At the r2SCAN+rVV10 level, a surface N atom (bonded to 5 Ti, and to In of the adsorbate; level with the adsorbate-free surface's top heavy atom) beside intact adsorbed InMe3 on bare TiN(100) (coverage 0.86 per nm²) shows a shortest bond length N-Ti of 2.16 Å, a longest bond length N-Ti of 2.18 Å and a bond length N-In (to the adsorbate) of 2.33 Å.